## monoclinic intermetallic Sc5Ru in C2/m
r²SCAN results
formation energy: -0.2 eV/atom

## tetragonal CdZnTe2 (cadmium zinc telluride) in P-4m2
r2SCAN+rVV10 results
formation energy: -0.5 eV/atom